Calculated properties

Q: What does RPBE give for a single Si atom adsorbed on the (001) surface (Hf/Si termination) of C49-structured HfSi2 (bulk-terminated surface) (remark: the same calculation in r2SCAN missed its lab check on pure metals' adatoms; a lower path may exist; this ideal face wouldn't be stable in equilibrium)?
A: The migration barrier across [100] is 1.59 eV and the hopping barrier across [100] measured from the deepest metastable state on the hop path is 1.16 eV.

Q: What does ωB97M-V//ωB97X-D3(BJ) give for gas-phase ligand exchange between BCl3 and Al(C2H5)3 to form BCl2CH2CH3 and Al(C2H5)2Cl (remark: not checked against measurements)?
A: The activation enthalpy at 298 K relative to the separated reactants on the singlet surface is -5.8 kJ mol⁻¹.

Task: estimate the HSE06 ΔSCF on r2SCAN+rVV10 geometries result for a Cl atom (in Cl3H3HfO4Ta; bonded to Hf; accepting an H bond from O; one of 3 alike) of the adsorbed product of the step Ta-O-H* + HfCl4 → Ta-O-HfCl3* + HCl (earlier: TaCl5 binds at O-H and loses Cl as HCl, then H2O replaces the grafted group's Cl with OH, releasing HCl (four times)) on low-cristobalite SiO2 (101) facet terminated by single silanols at 4.9/nm² (adsorbate coverage of 0.61 per nm²) (remark: not checked against measurements; the product may have lower forms).
Answer: ΔE_B(Cl 2p3/2) relative to Hf-bonded Cl in HfCl4 gas -1.68 eV

Q: What does r2SCAN-D4/SMD//B3LYP-D4 give for Ge–Si bond cleavage in Ge(SiH3)(OH)2-SiH3 (SiGe cluster model) by HF with acetic acid in aqueous solution (microsolvated by 3 additional H2O, c(preassociated etchant) = 1 mol/L, associative path) (remark: this method missed its lab check; the change with temperature is unreliable; ωB97M-V's barriers for Ge and SiGe are far above those from measured etch rates)?
A: The lg(k/s⁻¹) per bond from Eyring theory at 80 °C and c(preassociated etchant) = 1 mol/L is -8.2.

Task: estimate the scalar-relativistic Hartree-Fock result for a two-atom system of uncharged Sb and Tl in free space (lowest state found, E(AB) − E(A) − E(B)) (remark: not checked against measurements).
Answer: energy relative to the separated atoms at R = 0.9 Å 568.8 eV, energy relative to the separated atoms at R = 1 Å 364.8 eV and energy relative to the separated atoms at R = 1.1 Å 233.4 eV

Task: estimate the r2SCAN + Boltzmann transport result for fcc Al(111) with one adsorbed Cl atom per cell (111 Å² surface cell) (remark: this method missed its lab check).
Answer: complement of the specularity parameter, 1 - p (0 for specular scattering) 0.494, surface-scattering contribution to the resistivity–thickness product per surface, thick-film limit 4.68 μΩ cm nm, diffuse scattering cross section per defect 2.0 Å² and excess ρ·t over the clean surface for a normalized defect density of 1 nm⁻² 0.19 μΩ cm nm

Q: What does r2SCAN + spin-orbit coupling give for Cs5Cd2Tl11 (space group Amm2) (r2SCAN structure, axes a < c < b)?
A: The ballistic conductance per unit area across the (111) plane is 0.0975 ×10¹⁵ S/m².

Q: What does rev-vdW-DF2 give for Al(CH3)Cl2 adsorbed on the (100) facet of RuAl with Al as the terminating layer?
A: The zero-point energy change on adsorption (ΔZPE) is 0.01 eV, the net atoms-in-molecules (AIM) charge of the adsorbate is -0.42 e, the adsorption-induced work function shift Δφ for a surface area of 1.07 nm² per adsorbate is 0.62 eV and the upper end of the adsorbate's harmonic vibrational spectrum is 2997 cm^-1.